DFT (r2SCAN) predicts that an oxygen atom occupying a nitrogen lattice site (O_N) (next to 3 Al and 1 Ga) in Ga5AlN3P3 [#156] (sublattice concentration 1/9) has an energy of substitution of -1.7 eV.
DFT-LDA gives the (100) facet of MoWSi4 [#65] (film 9.0 angstroms in thickness) a density of states within about 0.2 eV of the Fermi energy of 0.464 states/eV per atom.
rev-vdW-DF2 gives the (11-20) surface of ScNbC2 [R-3m] (4.8 Å film) a vacuum work function of 4.0 eV.
DFT-LDA predicts that the (010) facet of CaZrGa2Pb2 [#38] (film 8.7 angstroms in thickness) has a vacuum work function of 3.7 eV.
DFT (PBEsol) gives the (11-20) surface of NbVCO [R3m] (4.6 Å film) a surface energy per unit area of 2.7 J/m².
DFT (PBEsol) predicts that the (11-20) facet of Al2PAs [#156] (film 5.9 angstroms in thickness) has an E_vac − E_CBM of 4.5 eV.
DFT (r2SCAN) gives a neutral tantalum monovacancy (V_Ta) in TaN [#194] (36-atom simulation cell, N-rich chemical potentials) an energy of formation of -1.1 eV.
DFT (PBEsol) gives GeSi3O8 [C2] a unit-cell parameter a of 7.115 Å, a length of lattice vector b of 7.110 Å and a c-axis length of 7.010 Å.
rev-vdW-DF2 predicts that a neutral germanium antisite on the tellurium site (Ge_Te) (next to 6 Ge) in Sc2Ge2Te5 [#164] (36-atom supercell) has a theoretical max. energy gap near EF of 0.395 eV and a theoretical HOMO-LUMO gap of 0.000 eV.
PW91 gives the (111) facet of fluorite-type PtAl2 [#225] (film 13.6 angstroms in thickness) (remark: doubtful) a density of states within about 0.2 eV of the Fermi energy of 0.444 states/eV per atom.
PET-OMAD-S (machine-learned potential) gives the (110) facet of HfZr2N3 [#139] (film 6.9 angstroms in thickness) a surface energy per unit area of 1.4 J/m².
HSEsol gives a 2D slab of CdI2-type SnSe2 (number of layers: 3) an IP of 6.5 eV.
DFT (r2SCAN) predicts that YCo3Ni2 [#65] has a total magnetic moment per atom of 0.9 μB per atom.
PBE+D3 gives a neutral sulfur monovacancy (V_S) (site 2 of 2) in GeSSe [#156] (24-atom supercell) a theoretical HOMO-LUMO gap of 0.000 eV.
DFT (PBEsol) predicts that RuFe2Ni [P4/mmm] has a formation energy from the elements of 0.2 eV/atom.
DFT (PBEsol) predicts that a neutral zinc monovacancy (V_Zn) in Mg2ZnO3 [#164] (in-plane biaxial strain of +3%, (0001) orientation (pseudocubic {111}), 24-atom simulation cell, elemental phases as reference) has an energy of formation of 5.4 eV.